First-principles data

We ran RPBE//rev-vdW-DF2 on the decomposition of SiH<sub>2</sub>I<sub>2</sub>* to SiHI<sub>2</sub>* + H* over Co/Si-terminated CoSi(100) in the presence of preadsorbed atomic iodine (5.1 atoms/nm²) (1.17 nm² cell) (remark: the layer rearranges into a higher form than its reference, and a lower one may exist; the search may have missed a lower arrangement of the layer; it binds differently on the clean surface; the clean surface's value is doubtful) and found that its ΔE<sub>a</sub>,app (covered − clean), with gas-phase reference states is 2.47 eV.

We ran RPBE//rev-vdW-DF2 on the reaction CH3CH2I* → CH2CH2I* + H* on Ir(111) precovered with 2.5 Me-amd per nm² (1.61 nm² cell, Me-amd: N,N'-dimethylacetamidinate) (remark: the clean surface's cell may differ in width) and found that its ΔE<sub>a</sub>,app (covered − clean), with gas-phase reference states is 1.27 eV.